Computed values

the reaction Ni(CH2CHCH)* → Ni* + CH2CHCH* on Al/Ni-terminated NiAl(110) by rev-vdW-DF2 → transition-state Ni–C bond length for the bond being broken 2.42 Å, magnitude of the imaginary frequency at the transition state in the rigid-slab approximation 39 cm⁻¹, net adsorbate charge at the transition state from Bader analysis -1.62 e, ΔZPE‡ (forward) -0.03 eV